Cu3Sn [P63/mmc], (11-20) surface, 5.5 Å film
functional: hybrid DFT (HSE06)
remark: doubtful
E_vac − EF: 4.22 eV

monoclinic Nb6C5, Na-on-Nb substitution (Na(Nb)) (site 1 of 2), sublattice concentration 1/18
functional: DFT (r2SCAN)
lattice parameter a: 5.496 Å
cell parameter along the b axis: 9.487 Å
unit-cell edge length c: 5.489 Å
average bond length at the dopant site (5 nearest neighbors): 2.337 Å
change in average atomic volume: 0.580 %

IrPTe (001) surface [P2_13], film 15.1 angstroms in thickness
functional: DFT (LDA)
EA: 4.89 eV

Sc3Pd2Ni [P4/mmm]
functional: DFT-PBEsol
near-Fermi-level density of states (DOS, window half-width ≈ 0.4 eV): 0.699 states/eV per atom

W2Mo2GeSi7 [P4mm], neutral W vacancy (V(W)) (next to 4 Ge and 6 Si), 48-site supercell
functional: hybrid DFT (HSE06)
near-Fermi-level density of states (DOS, window half-width ≈ 0.4 eV): 0.112 states/eV per atom

RhPd8 (110) surface [I4/mmm], film 11.6 angstroms in thickness
functional: DFT (r2SCAN)
specific surface energy: 1.72 J/m^2

Y6BiAs2S3 [P-1], neutral As on the S site (As(S)) (site 1 of 2), 36-site supercell
functional: optB88-vdW
near-Fermi-level density of states (DOS, window half-width ≈ 0.4 eV): 0.323 states/eV per atom

ZrNi4Cu [F-43m], neutral Ni vacancy (V(Ni)), 24-site supercell, all Δμ = 0 relative to the elemental phases
functional: DFT (LDA)
remark: doubtful: it includes the strain energy of another functional's geometry
E_form: 2.05 eV

LaCoPoO6 [P312]
functional: hybrid DFT (HSE06)
theoretical widest band gap in the vicinity of the Fermi level: 2.804 eV
theoretical energy of the lowest unoccupied state relative to the highest occupied state: 2.804 eV

4H(b)-tantalum diselenide
functional: HSE12s
near-Fermi-level density of states (DOS, window half-width ≈ 0.4 eV): 0.469 states/eV per atom

CsRbPtC2 [P3m1], (11-20) surface, 5.5 Å film
functional: DFT (r2SCAN)
VBM depth below vacuum: 1.08 eV

PtAl2In2Ga [P-4m2]
functional: HISS
volume per atom: 20.2 Å^3/atom

VNiGe [P21/m], (001) surface, 13.4 Å film
functional: DFT (LDA)
E_vac − EF: 4.69 eV

Cd5S3Se2 (010) surface [Cm], film 8.4 angstroms in thickness
functional: DFT-PBEsol
VBM depth below vacuum: 5.87 eV

W3Ni2N [P4132], neutral W vacancy, 24-atom cell
functional: optPBE-vdW
near-Fermi-level density of states (DOS, window half-width ≈ 0.4 eV): 0.703 states/eV per atom

Sc6PtSeS [P-6]
functional: DFT-PBEsol
near-Fermi-level density of states (DOS, window half-width ≈ 0.4 eV): 1.062 states/eV per atom
G_VRH: 39.62 GPa
VRH-averaged elastic modulus E: 103.6 GPa
largest normal-mode wavenumber at the simulation cell's Brillouin-zone center: 283.1 cm-1
enthalpy of mixing ΔH_mix from the P-62m end members Sc6PtSe2 and Sc6PtS2: 1.421 meV atom⁻¹
Poisson's ratio from the Hill-averaged bulk and shear moduli: 0.307

CoCu2Pd6 [Immm]
functional: EAM (force field)
G_VRH: 51.44 GPa
VRH-averaged elastic modulus E: 140.9 GPa
largest normal-mode wavenumber at the simulation cell's Brillouin-zone center: 212.5 cm-1
enthalpy of mixing ΔH_mix from the I4/mmm end members CoPd8 and CoCu8: -8.824 meV atom⁻¹
Poisson's ratio from the Hill-averaged bulk and shear moduli: 0.370
isotropic aggregate VP: 4.758 km s⁻¹

PdAuAg (100) surface [C2], film 6.9 angstroms in thickness
functional: hybrid DFT (HSE06)
near-Fermi-level density of states (DOS, window half-width ≈ 0.2 eV): 0.281 states/eV per atom

Ba5CaMg4 (101) surface [P4/mmm], film 8.4 angstroms in thickness
functional: DFT-PBEsol
specific surface energy: 0.52 J/m^2

Zr5Zn [P4/mmm], (110) surface, 8.9 Å film
functional: DFT (r2SCAN)
E_vac − EF: 3.98 eV

Au2Al, (110) slab, roughly 10 Å in thickness, outermost Au sites occupied by Ag
functional: hybrid DFT (HSE06)
theoretical band gap: 0.00 eV

In2S2Se [C2/c]
functional: hybrid DFT (HSE06)
theoretical widest band gap in the vicinity of the Fermi level: 0.884 eV
theoretical energy of the lowest unoccupied state relative to the highest occupied state: 0.884 eV

Sn2TiO4 [P4_2/mbc], Si-on-Ti substitution (Si(Ti)), sublattice concentration 1/4
functional: DFT (r2SCAN)
lattice parameter a: 8.463 Å
unit-cell edge length c: 5.840 Å
average bond length at the dopant site (6 nearest neighbors): 1.824 Å
change in average atomic volume: -3.026 %

Na4FeO3 [Cc], neutral H at an interstitial site (H(i)), 48-site supercell
functional: DFT (r2SCAN)
remark: doubtful
theoretical widest band gap in the vicinity of the Fermi level: 0.620 eV

Zr4AlC2Sb [P-6m2]
functional: DFT-PBEsol
wavenumber of the lowest-lying optical phonon at the Brillouin zone centre (negative if imaginary): 72.14 cm-1

Zr2RhAu6 [C2/m], (010) surface, 5.8 Å film
functional: SCAN+rVV10
E_vac − EF: 4.76 eV

SrAu2Ga2Sn (11-20) surface [P-3m1], film 4.5 angstroms in thickness
functional: DFT (r2SCAN)
near-Fermi-level density of states (DOS, window half-width ≈ 0.2 eV): 0.523 states/eV per atom

PtGeS (100) surface [Pca2_1], film 11.7 angstroms in thickness
functional: DFT-PBEsol
EA: 4.90 eV

Y5Ir2 (001) surface [C2/c], film 10.6 angstroms in thickness
functional: r2SCAN+SOC
near-Fermi-level density of states (DOS, window half-width ≈ 0.2 eV): 0.954 states/eV per atom

FeSeS (001) surface [P2_13], film 8.3 angstroms in thickness
functional: DFT (LDA)
remark: doubtful: the result may owe much to the strain of another method's geometry
theoretical direct gap Eg,dir: 0.279 eV

KBrF4 [I4/mcm], neutral F vacancy, 24-atom cell, from the pure elements
functional: DFT (r2SCAN)
E_form: 2.54 eV

Ca3PdCu [P21/m]
functional: DFT-PBEsol
formation energy from the elements: -0.33 eV atom⁻¹